Simulation summary

## the reaction CO* → C* + O* on Al/Rh-terminated RhAl(110)
r2SCAN+rVV10//rev-vdW-DF2 results
remark: the same calculation in rev-vdW-DF2 missed its lab check
activation energy (Ea) relative to the adsorbed reactant state: 2.88 eV
ETS relative to the gas-phase reactant: 0.81 eV

## surface dissociation step CH2OH* + * → CHOH* + H* on N/Ti-terminated TiN(100)
RPBE//rev-vdW-DF2 results
activation energy (Ea) relative to the adsorbed reactant state: 1.85 eV

## the reaction SiH3SiH* → SiH3* + SiH* on Si-terminated tetragonal WSi2(112)
RPBE//rev-vdW-DF2 results
activation energy (Ea) relative to the adsorbed reactant state: 0.64 eV

## AlCl_ads → Al_ads + Cl_ads on the (110) surface of tungsten
RPBE//rev-vdW-DF2 results
remark: DFT didn't follow the whole path
activation energy (Ea) relative to the adsorbed reactant state: 0.83 eV
ETS relative to the gas-phase reactant: -1.69 eV

## reaction Ru(acac)3* → Ru(acac)2* + acac* on Ru(0001) precovered with 0.6 acac per nm², 1.59 nm² cell, acac: acetylacetonate
r2SCAN+rVV10//rev-vdW-DF2 results
remark: the same calculation in rev-vdW-DF2 missed its lab check on clean surfaces' barriers; the barrier may be too high, as the path starts above the reactants' lowest state; DFT didn't follow the whole path
activation energy (Ea) relative to the adsorbed reactant state: 1.16 eV

## the reaction CH3C(O)2CHC(CH3)O* → acac* + O* on Ir(211), acac: acetylacetonate
optB88-vdW//rev-vdW-DF2 results
remark: the same calculation in rev-vdW-DF2 missed its lab check
activation energy (Ea) relative to the adsorbed reactant state: 0.27 eV

## Al(CH2CHCH2)(C2H5)* → Al(C2H5)* + CH2CHCH2* on Al/Ir-terminated IrAl(110)
r2SCAN+rVV10//rev-vdW-DF2 results
remark: the same calculation in rev-vdW-DF2 missed its lab check
activation energy (Ea) relative to the adsorbed reactant state: 0.26 eV

## SiBr2CH3(ads) → SiBrCH3(ads) + Br(ads) on Si-terminated TaSi2(10-12)
optB88-vdW//rev-vdW-DF2 results
remark: the same calculation in rev-vdW-DF2 missed its lab check
activation energy (Ea) relative to the adsorbed reactant state: 0.04 eV

## surface dissociation step SiHCl2* + * → SiCl2* + H* on Co/Si-terminated CoSi(100)
RPBE//rev-vdW-DF2 results
remark: the top lies below the separated reactants or products
activation energy (Ea) relative to the adsorbed reactant state: 0.19 eV

## dissociation of adsorbed RhH(CO)3 into adsorbed Rh(CO)3 and H on Rh(111)
RPBE//rev-vdW-DF2 results
activation energy (Ea) relative to the adsorbed reactant state: 0.34 eV

## the reaction CH2CH* → CH2* + CH* on Mo(111)
rev-vdW-DF2 results
remark: this method missed its lab check
activation energy (Ea) relative to the adsorbed reactant state: 0.62 eV

## reaction Mo((CH3)3CNH)((CH3)3CN)(NH)* → Mo((CH3)3CN)2(NH)* + H* on Mo/N-terminated β-Mo2N(001)
optB88-vdW//rev-vdW-DF2 results
remark: the same calculation in rev-vdW-DF2 missed its lab check
activation energy (Ea) relative to the adsorbed reactant state: 1.07 eV